{"formula": "Zn3Cd2S5", "sg": "Cm", "case": "Cu_Zn center (site 2 of 3), 1 in 9", "xc": "PW91", "remark": "doubtful: it includes the strain energy of another functional's geometry", "substitution energy [eV]": 1.8}
{"formula": "TaRb3O8", "sg": "I-42m", "case": "N_O center (site 1 of 2), 1 in 16", "xc": "SevenNet-l3i5+D3(BJ) (machine-learned potential)", "substitution energy [eV]": 2.5}
{"formula": "alpha-tin", "case": "As_Sn center, 1 in 32", "xc": "GGA-PBEsol", "remark": "doubtful", "substitution energy [eV]": 0.3}
{"formula": "Cu4PdLa", "sg": "R3m", "case": "In_Pd center, 1 in 4", "xc": "PET-OMat-S (machine-learned potential)", "substitution energy [eV]": 1.5}